Simulation summary

[r2SCAN meta-GGA] BaLaFeO4 in Pnma: Neel temperature = 93 K, mean field temperature = 300 K, Curie Weiss temperature = -314 K, magnon bandwidth = 32 meV, fastest magnon speed = 14 km/s, slowest magnon speed = 4.6 km/s [measured: BaLaFeO4 (K2NiF4 type, I4/mmm): Néel temperature 341 K]